First-principles data

HISS+SOC predicts that a (10-10) film of Sc3Ru2NiSn3 (about 13 Å thick (on the ordered crystal's own axes), with Hf for the outermost Sc) has an electron work function of 4.28 eV.
DFT-HSE06 predicts that the (110) face of tetragonal Sr2MgAg (P4/mmm) (t_film = 11.1 Å) has a computed E_gap of 0.00 eV.
DFT-HSE06 predicts that the (010) face of orthorhombic K2BC3N3 (Fdd2) (t_film = 10.0 Å) has an average distance from each atom to its closest neighbor of 1.572 Å, a geometric slab thickness excluding atomic radii of 8.956 Å and a min. internuclear distance of 1.168 Å.
DFT-PBEsol predicts that a substitutional gallium impurity at the nickel site (GaNi) in monoclinic Co2Pd3Ni (Cm) (substitution level 1/6) has an electronic DOS in a window of about ±0.4 eV centered on the Fermi energy of 1.159 states/eV per atom, a spin polarization near E_F of -63.61 %, a net magnetic moment of the simulation cell (spin only) of 30.07 Bohr magnetons and a highest spin magnetic moment among all atomic sites of 1.946 Bohr magnetons.